Simulation summary

compound & symmetry & theory & bulk modulus B$_0$ [GPa] \\
\hline
CuNiSi$_2$Ti & I$\bar{4}$m2 & PBEsol & 170 \\
Ba$_2$MgS$_3$ & P$\bar{3}$m1 & PBEsol & 53 \\
Ca$_2$LaNbO$_6$ & R$\bar{3}$ & PBEsol & 130 \\
As$_3$P$_5$Tc$_2$ & P1 & PET-OMat-S (machine-learned potential) & 122 \\